DFT results

Nitrogen at the oxygen position (N_O) (site 3 of 4) in YLuSi2O7 (space group #5) (14.3% N) was studied in HSE06@PBE, where its calculated largest energy gap near the Fermi level equals 3.095 eV, its calculated gap between the highest occupied and lowest unoccupied levels equals 2.260 eV, its total spin magnetic moment of the cell equals 1 Bohr magnetons and its largest on-site spin moment equals 0.265 Bohr magnetons.